Task: estimate the r2SCAN meta-GGA result for Pd$_{2}$AuGa [P4/mbm].
Answer: shear elastic modulus 57 GPa and E-modulus 153 GPa